DFT results

With r²SCAN, we obtain for Sc2AuC in P63/mmc a shear modulus of 44.9 GPa, a Young's modulus E of 119 GPa, a Poisson ratio (ν) of 0.32, a mass density of 7.41 g/cm³, a hydrostatic bulk modulus of 112 GPa and a Ranganathan–Ostoja-Starzewski anisotropy index of 0.23.

Calculations on V2Te2O9 in P21/c with r²SCAN yield a shear modulus of 28.7 GPa, a Young's modulus E of 67.3 GPa, a Poisson ratio (ν) of 0.17, a mass density of 4.76 g/cm³, a hydrostatic bulk modulus of 33.7 GPa and a Ranganathan–Ostoja-Starzewski anisotropy index of 1.4.

With r²SCAN, we obtain for Nb2RhSi2 in C2/m a shear modulus of 105 GPa, a Young's modulus E of 270 GPa, a Poisson ratio (ν) of 0.29, a mass density of 7.58 g/cm³, a hydrostatic bulk modulus of 215 GPa and a Ranganathan–Ostoja-Starzewski anisotropy index of 0.41.

Calculations on BaIrO4 in P-1 with r²SCAN yield a shear modulus of 23.3 GPa, a Young's modulus E of 62.7 GPa, a Poisson ratio (ν) of 0.34, a mass density of 6.62 g/cm³, a hydrostatic bulk modulus of 59.5 GPa and a Ranganathan–Ostoja-Starzewski anisotropy index of 3.1.